Relaxed structures from a DFT study of these cases:
- a 2-atom W cluster on bare rutile TiO2(110)
- a single W adatom on bare rutile TiO2(110)
- a 3-atom W cluster on bare rutile TiO2(110)
- a 4-atom W cluster on bare rutile TiO2(110)
- a 5-atom W cluster on bare rutile TiO2(110)
- a 6-atom W cluster on bare rutile TiO2(110)

They can include metastable forms and reference structures, such as a clean host or a free molecule. Learned potentials proposed many of the starting structures, and made any amorphous part.

A slab (H12O78Ti36W5), relaxed in PBEsol with the first 54 atoms held:
131
Lattice="10.9719 0 0 3.3121 10.4601 0 0 0 28.6" pbc="T T F"
H 0.693 0.504 2
H 3.074 2.247 2
H 5.455 3.991 2
H 7.836 5.734 2
H 10.216 7.477 2
H 12.597 9.221 2
H 6.2 1.511 2.433
O 2.484 1.582 2.391
O 4.865 3.325 2.391
H 8.581 3.255 2.433
H 10.962 4.998 2.433
O 7.245 5.068 2.391
H 2.371 6.741 2.433
O 9.626 6.812 2.391
H 4.751 8.485 2.433
O 12.007 8.555 2.391
H 7.132 10.228 2.433
O 3.415 10.298 2.391
O 6.676 0.872 3.001
O 9.057 2.615 3.001
O 11.438 4.358 3.001
O 2.846 6.102 3.001
O 5.227 7.845 3.001
O 7.608 9.588 3.001
Ti 0 0 4.27
Ti 5.486 0 4.27
O 9.032 0.152 4.27
O 4.321 1.591 4.27
Ti 2.381 1.743 4.27
Ti 7.867 1.743 4.27
O 11.413 1.895 4.27
O 6.701 3.335 4.27
Ti 4.761 3.487 4.27
Ti 10.247 3.487 4.27
O 2.821 3.639 4.27
O 9.082 5.078 4.27
Ti 1.656 5.23 4.27
Ti 7.142 5.23 4.27
O 5.202 5.382 4.27
O 11.463 6.822 4.27
Ti 4.037 6.973 4.27
Ti 9.523 6.973 4.27
O 7.583 7.125 4.27
O 2.871 8.565 4.27
Ti 6.417 8.717 4.27
Ti 11.903 8.717 4.27
O 9.964 8.869 4.27
O 5.252 10.308 4.27
O 6.676 0.872 5.538
O 9.057 2.615 5.538
O 11.438 4.358 5.538
O 2.846 6.102 5.538
O 5.227 7.845 5.538
O 7.608 9.588 5.538
O 0.035 0 6.297
O 2.413 1.741 6.3
O 4.767 3.465 6.303
O 7.153 5.214 6.306
O 9.54 6.961 6.308
O 11.934 8.714 6.307
Ti 8.314 6.06 7.417
Ti 10.773 7.854 7.42
O 8.641 0.715 7.542
Ti 6.713 0.848 7.506
Ti 1.277 0.905 7.521
Ti 5.877 4.274 7.536
Ti 11.45 4.333 7.505
O 4.791 5.938 7.544
Ti 2.862 6.11 7.507
O 7.182 7.665 7.545
O 9.575 9.414 7.545
Ti 7.614 9.572 7.504
Ti 13.214 9.649 7.513
O 4.768 1.001 7.606
O 10.997 2.462 7.576
Ti 3.608 2.609 7.625
Ti 9.05 2.611 7.597
O 7.125 2.751 7.557
O 2.411 4.219 7.593
O 9.493 4.509 7.558
O 11.883 6.263 7.558
Ti 5.242 7.812 7.597
O 3.307 7.998 7.556
O 5.686 9.718 7.589
O 2.394 1.738 8.786
O 4.811 3.505 8.841
O 14.266 10.43 8.848
O 7.167 5.233 8.867
O 9.528 6.962 8.864
O 11.899 8.699 8.851
O 11.37 4.412 9.534
O 7.663 9.475 9.535
O 6.816 0.833 9.569
O 8.973 2.638 9.622
O 2.874 6.215 9.568
O 5.246 7.729 9.622
Ti 7.17 5.231 10.635
Ti 12.63 5.392 10.63
Ti 9.528 6.959 10.616
Ti 11.897 8.692 10.619
Ti 8.975 10.386 10.632
O 4.386 1.589 10.72
O 11.368 1.891 10.663
O 2.861 3.675 10.721
O 5.255 10.239 10.66
Ti 2.384 1.726 10.759
Ti 10.179 3.572 10.774
Ti 6.498 8.598 10.772
Ti 14.195 10.374 10.797
O 8.944 0.048 11.029
O 11.418 6.813 11.007
O 2.766 8.484 11.023
O 9.963 8.802 11.014
Ti 7.896 1.747 11.094
O 6.848 3.407 11.096
Ti 4.859 3.537 11.071
O 9.09 5.115 11.062
O 5.335 5.471 11.1
Ti 4.068 6.971 11.094
O 7.639 7.095 11.069
O 6.368 0.918 12.106
O 11.535 4.125 12.145
O 2.816 5.769 12.106
O 7.433 9.725 12.146
O 9.348 2.354 12.169
O 5.083 8.173 12.168
W 11.448 1.865 12.627
W 5.252 10.321 12.624
W 4.206 1.302 12.664
W 2.532 3.594 12.664
W 4.743 3.451 13.576

A slab (H12O78Ti36W5), relaxed in rev-vdW-DF2 with the first 54 atoms held:
131
Lattice="10.9719 0 0 3.3121 10.4601 0 0 0 28.6" pbc="T T F"
H 0.693 0.504 2
H 3.074 2.247 2
H 5.455 3.991 2
H 7.836 5.734 2
H 10.216 7.477 2
H 12.597 9.221 2
H 6.2 1.511 2.433
O 2.484 1.582 2.391
O 4.865 3.325 2.391
H 8.581 3.255 2.433
H 10.962 4.998 2.433
O 7.245 5.068 2.391
H 2.371 6.741 2.433
O 9.626 6.812 2.391
H 4.751 8.485 2.433
O 12.007 8.555 2.391
H 7.132 10.228 2.433
O 3.415 10.298 2.391
O 6.676 0.872 3.001
O 9.057 2.615 3.001
O 11.438 4.358 3.001
O 2.846 6.102 3.001
O 5.227 7.845 3.001
O 7.608 9.588 3.001
Ti 0 0 4.27
Ti 5.486 0 4.27
O 9.032 0.152 4.27
O 4.321 1.591 4.27
Ti 2.381 1.743 4.27
Ti 7.867 1.743 4.27
O 11.413 1.895 4.27
O 6.701 3.335 4.27
Ti 4.761 3.487 4.27
Ti 10.247 3.487 4.27
O 2.821 3.639 4.27
O 9.082 5.078 4.27
Ti 1.656 5.23 4.27
Ti 7.142 5.23 4.27
O 5.202 5.382 4.27
O 11.463 6.822 4.27
Ti 4.037 6.973 4.27
Ti 9.523 6.973 4.27
O 7.583 7.125 4.27
O 2.871 8.565 4.27
Ti 6.417 8.717 4.27
Ti 11.903 8.717 4.27
O 9.964 8.869 4.27
O 5.252 10.308 4.27
O 6.676 0.872 5.538
O 9.057 2.615 5.538
O 11.438 4.358 5.538
O 2.846 6.102 5.538
O 5.227 7.845 5.538
O 7.608 9.588 5.538
O 2.413 1.74 6.318
O 4.767 3.462 6.318
O 7.155 5.21 6.314
O 9.543 6.957 6.316
O 11.937 8.712 6.317
O 3.35 10.459 6.311
Ti 8.304 6.071 7.434
Ti 10.762 7.868 7.439
Ti 1.273 0.919 7.549
Ti 6.706 0.858 7.527
Ti 11.441 4.345 7.515
Ti 2.855 6.113 7.526
Ti 7.608 9.581 7.516
Ti 13.206 9.656 7.53
O 8.641 0.709 7.563
O 4.766 1.001 7.624
O 11.001 2.458 7.598
Ti 9.051 2.614 7.635
O 7.126 2.753 7.578
O 2.413 4.214 7.611
Ti 5.87 4.282 7.559
O 9.493 4.508 7.574
O 4.796 5.936 7.564
O 11.883 6.262 7.571
O 7.184 7.663 7.561
Ti 5.236 7.818 7.635
O 3.305 7.998 7.576
O 9.576 9.411 7.556
O 5.684 9.719 7.611
Ti 3.598 2.623 7.659
O 2.394 1.736 8.836
O 4.811 3.505 8.879
O 7.172 5.234 8.895
O 9.529 6.961 8.899
O 11.898 8.696 8.883
O 14.269 10.431 8.887
O 6.8 0.829 9.6
O 11.372 4.413 9.561
O 2.87 6.199 9.6
O 7.666 9.474 9.561
O 8.986 2.637 9.655
O 5.251 7.74 9.654
O 11.367 1.891 10.738
Ti 7.173 5.23 10.671
Ti 12.63 5.381 10.679
Ti 9.529 6.957 10.66
Ti 11.895 8.688 10.66
O 5.258 10.235 10.734
Ti 8.966 10.385 10.682
O 4.391 1.587 10.793
Ti 2.388 1.725 10.829
Ti 10.189 3.573 10.819
O 2.862 3.675 10.795
Ti 6.505 8.603 10.816
Ti 14.196 10.371 10.831
O 8.951 0.05 11.073
O 6.847 3.402 11.132
Ti 4.864 3.537 11.139
O 9.09 5.109 11.112
O 5.334 5.468 11.138
O 11.424 6.812 11.058
O 7.638 7.092 11.119
O 2.773 8.486 11.064
O 9.966 8.803 11.066
Ti 7.895 1.744 11.157
Ti 4.068 6.966 11.158
O 6.394 0.913 12.17
O 9.333 2.368 12.236
O 11.535 4.149 12.189
O 2.822 5.789 12.17
O 5.096 8.15 12.235
O 7.459 9.713 12.188
W 11.446 1.856 12.72
W 5.248 10.316 12.718
W 4.213 1.294 12.755
W 2.53 3.596 12.755
W 4.751 3.454 13.672

A slab (H12O78Ti36W5), relaxed in PBEsol with the first 54 atoms held:
131
Lattice="10.9719 0 0 3.3121 10.4601 0 0 0 28.6" pbc="T T F"
H 0.693 0.504 2
H 3.074 2.247 2
H 5.455 3.991 2
H 7.836 5.734 2
H 10.216 7.477 2
H 12.597 9.221 2
H 6.2 1.511 2.433
O 2.484 1.582 2.391
O 4.865 3.325 2.391
H 8.581 3.255 2.433
H 10.962 4.998 2.433
O 7.245 5.068 2.391
H 2.371 6.741 2.433
O 9.626 6.812 2.391
H 4.751 8.485 2.433
O 12.007 8.555 2.391
H 7.132 10.228 2.433
O 3.415 10.298 2.391
O 6.676 0.872 3.001
O 9.057 2.615 3.001
O 11.438 4.358 3.001
O 2.846 6.102 3.001
O 5.227 7.845 3.001
O 7.608 9.588 3.001
Ti 0 0 4.27
Ti 5.486 0 4.27
O 9.032 0.152 4.27
O 4.321 1.591 4.27
Ti 2.381 1.743 4.27
Ti 7.867 1.743 4.27
O 11.413 1.895 4.27
O 6.701 3.335 4.27
Ti 4.761 3.487 4.27
Ti 10.247 3.487 4.27
O 2.821 3.639 4.27
O 9.082 5.078 4.27
Ti 1.656 5.23 4.27
Ti 7.142 5.23 4.27
O 5.202 5.382 4.27
O 11.463 6.822 4.27
Ti 4.037 6.973 4.27
Ti 9.523 6.973 4.27
O 7.583 7.125 4.27
O 2.871 8.565 4.27
Ti 6.417 8.717 4.27
Ti 11.903 8.717 4.27
O 9.964 8.869 4.27
O 5.252 10.308 4.27
O 6.676 0.872 5.538
O 9.057 2.615 5.538
O 11.438 4.358 5.538
O 2.846 6.102 5.538
O 5.227 7.845 5.538
O 7.608 9.588 5.538
O 2.402 1.731 6.314
O 4.79 3.481 6.313
O 7.172 5.225 6.3
O 9.545 6.963 6.298
O 11.914 8.698 6.301
O 3.325 10.442 6.313
Ti 1.184 0.848 7.441
Ti 3.615 2.628 7.443
O 8.625 0.698 7.547
O 4.747 1.036 7.546
O 11.017 2.432 7.532
O 2.441 4.186 7.533
Ti 6.038 4.403 7.489
Ti 11.449 4.351 7.517
O 4.814 5.942 7.547
Ti 8.383 6.12 7.546
Ti 13.042 9.532 7.487
Ti 7.622 9.578 7.517
O 5.663 9.742 7.545
Ti 6.687 0.884 7.567
Ti 9.072 2.586 7.568
O 7.138 2.77 7.56
O 9.51 4.486 7.585
Ti 2.878 6.085 7.568
O 11.909 6.242 7.587
O 7.167 7.686 7.573
Ti 5.222 7.845 7.567
Ti 10.701 7.816 7.553
O 3.289 7.985 7.559
O 9.566 9.443 7.575
O 7.128 5.202 8.849
O 9.537 6.967 8.778
O 11.949 8.732 8.848
O 0.029 0.004 8.871
O 2.396 1.737 8.875
O 4.763 3.471 8.871
O 11.528 4.244 9.495
O 7.552 9.674 9.496
O 6.685 0.97 9.599
O 9.086 2.49 9.593
O 2.967 6.047 9.598
O 5.141 7.876 9.593
Ti 0.035 0.004 10.643
Ti 2.397 1.733 10.643
Ti 4.761 3.465 10.646
Ti 5.46 0.108 10.711
Ti 10.294 3.349 10.716
O 9.068 5.016 10.689
Ti 1.773 5.142 10.711
O 11.536 6.823 10.685
Ti 9.54 6.963 10.748
O 7.542 7.1 10.691
Ti 6.323 8.772 10.715
O 10.01 8.908 10.687
Ti 7.061 5.146 10.752
Ti 12.02 8.777 10.756
O 9.146 0.192 11.059
O 4.293 1.584 11.058
Ti 7.878 1.724 11.133
O 11.476 1.88 11.06
O 6.623 3.273 11.053
O 2.829 3.584 11.063
O 5.143 5.296 11.058
Ti 4.046 6.96 11.133
O 2.966 8.631 11.054
O 5.279 10.343 11.055
O 11.276 4.591 12.045
O 7.803 9.334 12.045
O 9.001 2.919 12.149
O 6.77 0.54 12.154
O 2.58 6.263 12.154
O 5.522 7.671 12.15
W 9.271 5.127 12.704
W 11.377 6.667 12.7
W 7.709 7.261 12.705
W 9.813 8.803 12.701
W 9.543 6.964 14.367

A slab (H12O78Ti36W5), relaxed in rev-vdW-DF2 with the first 54 atoms held:
131
Lattice="10.9719 0 0 3.3121 10.4601 0 0 0 28.6" pbc="T T F"
H 0.693 0.504 2
H 3.074 2.247 2
H 5.455 3.991 2
H 7.836 5.734 2
H 10.216 7.477 2
H 12.597 9.221 2
H 6.2 1.511 2.433
O 2.484 1.582 2.391
O 4.865 3.325 2.391
H 8.581 3.255 2.433
H 10.962 4.998 2.433
O 7.245 5.068 2.391
H 2.371 6.741 2.433
O 9.626 6.812 2.391
H 4.751 8.485 2.433
O 12.007 8.555 2.391
H 7.132 10.228 2.433
O 3.415 10.298 2.391
O 6.676 0.872 3.001
O 9.057 2.615 3.001
O 11.438 4.358 3.001
O 2.846 6.102 3.001
O 5.227 7.845 3.001
O 7.608 9.588 3.001
Ti 0 0 4.27
Ti 5.486 0 4.27
O 9.032 0.152 4.27
O 4.321 1.591 4.27
Ti 2.381 1.743 4.27
Ti 7.867 1.743 4.27
O 11.413 1.895 4.27
O 6.701 3.335 4.27
Ti 4.761 3.487 4.27
Ti 10.247 3.487 4.27
O 2.821 3.639 4.27
O 9.082 5.078 4.27
Ti 1.656 5.23 4.27
Ti 7.142 5.23 4.27
O 5.202 5.382 4.27
O 11.463 6.822 4.27
Ti 4.037 6.973 4.27
Ti 9.523 6.973 4.27
O 7.583 7.125 4.27
O 2.871 8.565 4.27
Ti 6.417 8.717 4.27
Ti 11.903 8.717 4.27
O 9.964 8.869 4.27
O 5.252 10.308 4.27
O 6.676 0.872 5.538
O 9.057 2.615 5.538
O 11.438 4.358 5.538
O 2.846 6.102 5.538
O 5.227 7.845 5.538
O 7.608 9.588 5.538
O 2.402 1.732 6.325
O 4.79 3.48 6.324
O 7.173 5.225 6.314
O 9.545 6.963 6.315
O 11.913 8.697 6.315
O 3.325 10.442 6.324
Ti 1.185 0.845 7.464
Ti 3.615 2.624 7.465
Ti 11.452 4.347 7.526
Ti 6.038 4.399 7.505
Ti 13.045 9.53 7.505
Ti 7.621 9.578 7.526
O 8.627 0.697 7.569
Ti 6.69 0.879 7.6
O 4.745 1.036 7.565
O 11.018 2.432 7.551
Ti 9.072 2.588 7.611
O 7.134 2.771 7.583
O 2.439 4.184 7.552
O 9.51 4.49 7.604
O 4.814 5.939 7.571
Ti 2.877 6.086 7.6
Ti 8.387 6.119 7.572
O 11.905 6.243 7.607
O 7.17 7.684 7.592
Ti 5.225 7.84 7.611
Ti 10.701 7.813 7.583
O 3.288 7.988 7.582
O 9.566 9.439 7.595
O 5.664 9.743 7.563
O 9.536 6.966 8.827
O 0.03 0.006 8.904
O 2.394 1.737 8.914
O 4.76 3.469 8.906
O 7.131 5.205 8.884
O 11.945 8.73 8.885
O 11.525 4.244 9.528
O 7.552 9.67 9.528
O 6.683 0.953 9.63
O 9.091 2.504 9.625
O 2.952 6.048 9.63
O 5.158 7.875 9.626
Ti 0.037 0.005 10.685
Ti 2.397 1.733 10.691
Ti 4.758 3.461 10.688
Ti 5.457 0.096 10.753
Ti 10.3 3.358 10.77
O 9.068 5.013 10.764
Ti 1.762 5.141 10.753
Ti 7.059 5.145 10.786
O 11.536 6.819 10.758
Ti 9.538 6.961 10.817
O 7.54 7.1 10.767
Ti 6.334 8.774 10.77
Ti 12.018 8.776 10.794
O 10.007 8.909 10.761
O 9.14 0.189 11.1
O 4.295 1.583 11.114
O 11.473 1.879 11.117
O 6.629 3.272 11.091
O 2.829 3.586 11.119
O 5.144 5.3 11.096
O 2.963 8.625 11.094
O 5.277 10.34 11.112
Ti 7.877 1.723 11.207
Ti 4.045 6.958 11.207
O 11.283 4.577 12.104
O 7.792 9.345 12.105
O 6.766 0.561 12.224
O 9.003 2.895 12.221
O 2.599 6.252 12.224
O 5.5 7.679 12.222
W 9.264 5.121 12.803
W 11.381 6.666 12.796
W 7.702 7.255 12.804
W 9.813 8.806 12.797
W 9.544 6.963 14.472

A slab (H12O78Ti36W6), relaxed in r2SCAN+rVV10 with the first 54 atoms held:
132
Lattice="10.9719 0 0 3.3121 10.4601 0 0 0 28.6" pbc="T T F"
H 0.693 0.504 2
H 3.074 2.247 2
H 5.455 3.991 2
H 7.836 5.734 2
H 10.216 7.477 2
H 12.597 9.221 2
H 6.2 1.511 2.433
O 2.484 1.582 2.391
O 4.865 3.325 2.391
H 8.581 3.255 2.433
H 10.962 4.998 2.433
O 7.245 5.068 2.391
H 2.371 6.741 2.433
O 9.626 6.812 2.391
H 4.751 8.485 2.433
O 12.007 8.555 2.391
H 7.132 10.228 2.433
O 3.415 10.298 2.391
O 6.676 0.872 3.001
O 9.057 2.615 3.001
O 11.438 4.358 3.001
O 2.846 6.102 3.001
O 5.227 7.845 3.001
O 7.608 9.588 3.001
Ti 0 0 4.27
Ti 5.486 0 4.27
O 9.032 0.152 4.27
O 4.321 1.591 4.27
Ti 2.381 1.743 4.27
Ti 7.867 1.743 4.27
O 11.413 1.895 4.27
O 6.701 3.335 4.27
Ti 4.761 3.487 4.27
Ti 10.247 3.487 4.27
O 2.821 3.639 4.27
O 9.082 5.078 4.27
Ti 1.656 5.23 4.27
Ti 7.142 5.23 4.27
O 5.202 5.382 4.27
O 11.463 6.822 4.27
Ti 4.037 6.973 4.27
Ti 9.523 6.973 4.27
O 7.583 7.125 4.27
O 2.871 8.565 4.27
Ti 6.417 8.717 4.27
Ti 11.903 8.717 4.27
O 9.964 8.869 4.27
O 5.252 10.308 4.27
O 6.676 0.872 5.538
O 9.057 2.615 5.538
O 11.438 4.358 5.538
O 2.846 6.102 5.538
O 5.227 7.845 5.538
O 7.608 9.588 5.538
O 2.412 1.761 6.314
O 4.791 3.485 6.317
O 7.155 5.231 6.309
O 9.532 6.973 6.309
O 11.91 8.698 6.318
O 14.272 10.445 6.315
Ti 1.21 0.861 7.392
O 8.621 0.703 7.531
Ti 6.677 0.897 7.523
Ti 9.065 2.582 7.515
Ti 3.663 2.677 7.503
O 7.139 2.761 7.54
O 2.429 4.203 7.531
Ti 11.474 4.348 7.515
Ti 2.828 6.117 7.522
Ti 8.37 6.067 7.529
O 11.887 6.238 7.541
Ti 5.249 7.844 7.525
Ti 13.024 9.528 7.503
Ti 7.605 9.58 7.524
O 5.667 9.751 7.492
O 4.751 1.036 7.56
O 11.017 2.446 7.565
Ti 6.006 4.414 7.584
O 9.527 4.481 7.592
O 4.788 5.96 7.58
O 7.17 7.699 7.575
Ti 10.657 7.825 7.586
O 3.28 7.993 7.561
O 9.547 9.446 7.58
O 7.172 5.183 8.818
O 9.571 6.94 8.818
O 2.386 1.723 8.865
O 4.76 3.499 8.899
O 11.904 8.73 8.9
O 3.342 10.457 8.865
O 5.192 7.98 9.507
O 7.499 9.671 9.508
O 6.715 0.955 9.559
O 9.052 2.474 9.553
O 11.583 4.328 9.553
O 2.765 6.097 9.559
Ti 10.355 3.35 10.544
Ti 5.402 0.14 10.607
Ti 2.388 1.705 10.622
Ti 3.939 7.103 10.607
Ti 3.357 10.45 10.622
O 9.155 4.99 10.651
O 5.21 5.467 10.672
O 9.89 8.895 10.673
Ti 4.677 3.531 10.828
Ti 7.162 5.198 10.811
Ti 9.558 6.952 10.812
O 7.578 7.144 10.848
Ti 11.898 8.818 10.828
Ti 6.38 8.778 10.935
O 4.275 1.603 11.008
Ti 7.915 1.653 11.042
O 11.446 1.861 10.972
Ti 1.738 5.164 11.042
O 2.885 8.62 11.008
O 9.149 0.178 11.104
O 2.772 3.543 11.104
O 5.234 10.344 11.092
O 6.575 3.178 11.182
O 11.661 6.903 11.182
O 6.706 0.596 12.121
O 9.014 2.803 12.103
O 11.282 4.463 12.103
O 3.111 5.998 12.121
O 5.305 7.696 12.062
O 7.736 9.476 12.063
W 9.219 4.902 12.661
W 5.194 5.653 12.671
W 9.718 8.967 12.672
W 7.805 6.832 12.863
W 6.846 3.982 13.031
W 10.812 6.886 13.031

A slab (H12O78Ti36W6, net moment 4 μB), relaxed in r2SCAN+rVV10 with the first 54 atoms held:
132
Lattice="10.9719 0 0 3.3121 10.4601 0 0 0 28.6" pbc="T T F"
H 0.693 0.504 2
H 3.074 2.247 2
H 5.455 3.991 2
H 7.836 5.734 2
H 10.216 7.477 2
H 12.597 9.221 2
H 6.2 1.511 2.433
O 2.484 1.582 2.391
O 4.865 3.325 2.391
H 8.581 3.255 2.433
H 10.962 4.998 2.433
O 7.245 5.068 2.391
H 2.371 6.741 2.433
O 9.626 6.812 2.391
H 4.751 8.485 2.433
O 12.007 8.555 2.391
H 7.132 10.228 2.433
O 3.415 10.298 2.391
O 6.676 0.872 3.001
O 9.057 2.615 3.001
O 11.438 4.358 3.001
O 2.846 6.102 3.001
O 5.227 7.845 3.001
O 7.608 9.588 3.001
Ti 0 0 4.27
Ti 5.486 0 4.27
O 9.032 0.152 4.27
O 4.321 1.591 4.27
Ti 2.381 1.743 4.27
Ti 7.867 1.743 4.27
O 11.413 1.895 4.27
O 6.701 3.335 4.27
Ti 4.761 3.487 4.27
Ti 10.247 3.487 4.27
O 2.821 3.639 4.27
O 9.082 5.078 4.27
Ti 1.656 5.23 4.27
Ti 7.142 5.23 4.27
O 5.202 5.382 4.27
O 11.463 6.822 4.27
Ti 4.037 6.973 4.27
Ti 9.523 6.973 4.27
O 7.583 7.125 4.27
O 2.871 8.565 4.27
Ti 6.417 8.717 4.27
Ti 11.903 8.717 4.27
O 9.964 8.869 4.27
O 5.252 10.308 4.27
O 6.676 0.872 5.538
O 9.057 2.615 5.538
O 11.438 4.358 5.538
O 2.846 6.102 5.538
O 5.227 7.845 5.538
O 7.608 9.588 5.538
O 2.394 1.728 6.314
O 4.777 3.474 6.316
O 7.161 5.218 6.307
O 9.552 6.971 6.295
O 11.929 8.713 6.305
O 3.317 10.438 6.306
Ti 3.564 2.587 7.439
Ti 1.13 0.815 7.498
Ti 6.699 0.86 7.506
O 11.006 2.454 7.542
Ti 9.064 2.633 7.548
Ti 11.453 4.326 7.539
Ti 5.985 4.372 7.458
O 9.519 4.511 7.546
O 4.809 5.935 7.545
Ti 2.852 6.101 7.507
Ti 8.4 6.132 7.467
O 7.19 7.69 7.532
Ti 5.261 7.833 7.541
Ti 10.77 7.869 7.523
Ti 7.601 9.589 7.53
O 8.627 0.733 7.587
O 4.738 1.019 7.562
O 7.128 2.769 7.56
O 2.421 4.186 7.553
O 11.893 6.225 7.59
O 3.32 7.98 7.596
O 9.542 9.433 7.574
Ti 13.097 9.57 7.594
O 5.678 9.726 7.551
O 0.049 0.02 8.839
O 9.499 6.941 8.828
O 11.906 8.703 8.79
O 2.399 1.74 8.877
O 4.771 3.479 8.873
O 7.151 5.222 8.857
O 6.642 0.93 9.531
O 2.916 6.022 9.531
O 9.091 2.738 9.606
O 11.445 4.231 9.618
O 5.372 7.806 9.601
O 7.512 9.607 9.616
Ti 2.405 1.734 10.65
Ti 4.784 3.486 10.64
Ti 7.154 5.223 10.647
Ti 5.396 0.048 10.661
O 9.094 0.201 10.651
Ti 7.882 1.884 10.699
Ti 1.699 5.099 10.685
O 11.417 6.736 10.712
Ti 4.191 6.923 10.677
Ti 9.397 6.859 10.688
O 2.961 8.58 10.653
O 9.885 8.828 10.713
Ti 0.061 0.027 10.811
Ti 11.895 8.691 10.762
O 4.336 1.626 11.031
O 6.663 3.317 11.034
O 2.878 3.616 11.037
O 5.191 5.327 11.038
O 11.523 1.929 11.077
Ti 10.277 3.48 11.147
O 9.024 4.989 11.096
O 7.504 7.075 11.095
O 5.338 10.373 11.068
Ti 6.439 8.718 11.174
O 6.877 0.627 12.124
O 9.099 2.267 12.143
O 2.687 6.336 12.122
O 4.943 7.964 12.142
O 11.444 4.679 12.174
O 7.927 9.472 12.175
W 8.798 0.021 12.705
W 2.692 8.352 12.708
W 11.608 6.807 12.767
W 10.011 8.992 12.768
W 10.224 7.473 14.652
W 12.179 8.896 14.704

A slab (H12O78Ti36W6, net moment 1.6 μB), relaxed in r2SCAN+rVV10 with the first 54 atoms held:
132
Lattice="10.9719 0 0 3.3121 10.4601 0 0 0 28.6" pbc="T T F"
H 0.693 0.504 2
H 3.074 2.247 2
H 5.455 3.991 2
H 7.836 5.734 2
H 10.216 7.477 2
H 12.597 9.221 2
H 6.2 1.511 2.433
O 2.484 1.582 2.391
O 4.865 3.325 2.391
H 8.581 3.255 2.433
H 10.962 4.998 2.433
O 7.245 5.068 2.391
H 2.371 6.741 2.433
O 9.626 6.812 2.391
H 4.751 8.485 2.433
O 12.007 8.555 2.391
H 7.132 10.228 2.433
O 3.415 10.298 2.391
O 6.676 0.872 3.001
O 9.057 2.615 3.001
O 11.438 4.358 3.001
O 2.846 6.102 3.001
O 5.227 7.845 3.001
O 7.608 9.588 3.001
Ti 0 0 4.27
Ti 5.486 0 4.27
O 9.032 0.152 4.27
O 4.321 1.591 4.27
Ti 2.381 1.743 4.27
Ti 7.867 1.743 4.27
O 11.413 1.895 4.27
O 6.701 3.335 4.27
Ti 4.761 3.487 4.27
Ti 10.247 3.487 4.27
O 2.821 3.639 4.27
O 9.082 5.078 4.27
Ti 1.656 5.23 4.27
Ti 7.142 5.23 4.27
O 5.202 5.382 4.27
O 11.463 6.822 4.27
Ti 4.037 6.973 4.27
Ti 9.523 6.973 4.27
O 7.583 7.125 4.27
O 2.871 8.565 4.27
Ti 6.417 8.717 4.27
Ti 11.903 8.717 4.27
O 9.964 8.869 4.27
O 5.252 10.308 4.27
O 6.676 0.872 5.538
O 9.057 2.615 5.538
O 11.438 4.358 5.538
O 2.846 6.102 5.538
O 5.227 7.845 5.538
O 7.608 9.588 5.538
O 2.422 1.731 6.299
O 4.785 3.458 6.295
O 7.161 5.211 6.289
O 9.542 6.949 6.298
O 11.932 8.705 6.299
O 3.341 10.441 6.304
Ti 10.717 7.82 7.437
Ti 13.14 9.597 7.445
O 8.641 0.694 7.538
Ti 6.685 0.846 7.525
Ti 1.29 0.903 7.502
O 11.024 2.449 7.498
Ti 5.943 4.305 7.531
Ti 11.431 4.341 7.513
O 4.803 5.941 7.542
Ti 8.29 6.049 7.483
Ti 2.873 6.096 7.513
O 3.296 8.004 7.543
O 9.57 9.409 7.52
O 4.762 1.008 7.606
Ti 3.594 2.627 7.578
Ti 9.098 2.582 7.602
O 7.151 2.739 7.612
O 2.413 4.2 7.56
O 9.504 4.489 7.555
O 11.881 6.247 7.551
O 7.187 7.676 7.572
Ti 5.247 7.839 7.573
O 5.691 9.735 7.578
Ti 7.63 9.573 7.678
O 2.348 1.724 8.845
O 4.78 3.488 8.782
O 7.2 5.219 8.819
O 9.568 6.988 8.835
O 10.946 0.036 8.854
O 11.907 8.714 8.852
O 11.367 4.302 9.526
O 2.833 6.162 9.498
O 5.195 7.873 9.544
O 6.745 0.702 9.563
O 9.243 2.503 9.603
O 7.687 9.558 9.618
Ti 12.509 5.254 10.586
Ti 9.619 7.005 10.623
Ti 11.877 8.69 10.64
Ti 3.332 10.418 10.637
O 6.81 3.293 10.665
O 2.82 3.622 10.682
Ti 7.315 5.278 10.729
O 5.306 5.479 10.696
Ti 7.968 1.593 10.752
Ti 4.83 3.571 10.755
Ti 3.966 7.054 10.822
O 5.213 10.18 10.837
Ti 2.515 1.599 10.857
O 7.693 7.137 10.941
Ti 8.903 10.389 10.943
O 4.433 1.587 11.001
O 9.217 5.11 10.977
O 11.525 6.812 11.011
O 2.868 8.588 11.048
Ti 6.383 8.581 10.953
O 9.072 0.09 11.059
Ti 10.252 3.449 11.082
O 9.999 8.842 11.19
O 11.39 1.673 11.425
O 6.652 1.07 12.105
O 11.688 4.238 12.072
O 2.998 5.912 12.085
O 5.318 7.531 12.12
O 8.879 2.779 12.165
O 7.436 9.613 12.232
W 6.843 3.397 12.659
W 2.844 3.899 12.663
W 5.2 5.204 12.681
W 4.571 2.152 13.005
W 1.777 1.693 13.207
W 3.489 0.15 13.781
